First-principles data

Calculations on a surface Hf atom (bonded to 6 O, and to F of the adsorbate; 1.2 Å below the adsorbate-free surface's top heavy atom) beside reacted MoF6 (split into F4Mo (on Hf and O) and 2 × F (on Hf)) on bare, unpassivated (001) surface of the monoclinic polymorph of HfO₂ (θ = 0.95 nm⁻²) with r2SCAN on r2SCAN+rVV10 geometries (remark: the surface is metastable, as it has a lower form; other products may be lower) yield a ground-state Bader charge of Hf of 2.65 e and a Bader charge of Hf with the core hole (hole charge included) of 2.81 e.